GGA-PBEsol predicts that Sc4PAsSb2 (P2/m) has a computed VBM–CBM gap of 0.00 eV. HSE12s gives Al₃PSb₂ (I-4m2, #119) (pressurized to 3 GPa) a computed VBM–CBM gap of 1.43 eV. N12 gives fluorite-type PtIn₂ (strained +4.5% in shear between [110] and [001]) a computed VBM–CBM gap of 0.00 eV. r2SCAN50 predicts that AlGaSnI6 (R3) has a computed VBM–CBM gap of 4.95 eV.